With LDA, we obtain for a (11-20)-oriented surface of MgPd2Sr (No. 166) (4.5 Å film) an electronic density of states near the Fermi level (within about 0.2 eV) of 0.560 states/eV per atom.